According to hybrid DFT (HSE06), Rb2MgH3F (Immm) has a calculated smallest valence-to-conduction band separation at the same k-point of 4.74 eV and a calculated fundamental gap including spin–orbit effects of 4.42 eV.
According to hybrid DFT (HSE06), CrPSeS3 (C2/m, monoclinic) has a calculated smallest valence-to-conduction band separation at the same k-point of 2.36 eV.
At the hybrid DFT (HSE06) level, MgInVO4 (P41) shows a calculated smallest valence-to-conduction band separation at the same k-point of 3.07 eV.
At the hybrid DFT (HSE06) level, the yttrium chromium vanadium oxide Y2CrVO8 (F222, orthorhombic) shows a calculated smallest valence-to-conduction band separation at the same k-point of 2.47 eV.
At the hybrid DFT (HSE06) level, BaIrF6 (R-3) shows a calculated smallest valence-to-conduction band separation at the same k-point of 2.19 eV.
According to hybrid DFT (HSE06), strontium sulfoaluminate (I-43m, cubic) has a calculated smallest valence-to-conduction band separation at the same k-point of 5.71 eV and a calculated fundamental gap including spin–orbit effects of 5.71 eV.
At the GW (G₀W₀@r2SCAN) level, the lutetium bismuth oxide LuBiO4 (P2/c, monoclinic) shows a calculated smallest valence-to-conduction band separation at the same k-point of 2.10 eV, a renormalisation factor Z at the valence-band maximum of 0.71, a quasiparticle weight at the conduction band minimum of 0.76, a calculated fundamental gap including spin–orbit effects of 2.01 eV and a calculated direct band gap with SOC of 2.06 eV.
At the hybrid DFT (HSE06) level, the lanthanum magnesium chromium hydride LaMg2CrH8 (P-3m1, trigonal) shows a calculated smallest valence-to-conduction band separation at the same k-point of 1.95 eV.
At the hybrid DFT (HSE06) level, the cesium indium arsenide Cs6InAs3 (P21/m, monoclinic) shows a calculated smallest valence-to-conduction band separation at the same k-point of 1.42 eV and a calculated fundamental gap including spin–orbit effects of 1.39 eV.
According to hybrid DFT (HSE06), HgIn2Se3S (P1, triclinic) has a calculated smallest valence-to-conduction band separation at the same k-point of 1.57 eV, a calculated fundamental gap including spin–orbit effects of 1.46 eV and a calculated direct band gap with SOC of 1.46 eV.
According to hybrid DFT (HSE06), Zn2Sn2Sb3As (C2, monoclinic) has a calculated smallest valence-to-conduction band separation at the same k-point of 0.47 eV, a calculated fundamental gap including spin–orbit effects of 0.28 eV and a calculated direct band gap with SOC of 0.28 eV.
According to hybrid DFT (HSE06), C18H17N3 (P-1, triclinic) has a calculated smallest valence-to-conduction band separation at the same k-point of 2.33 eV and a calculated fundamental gap including spin–orbit effects of 2.31 eV.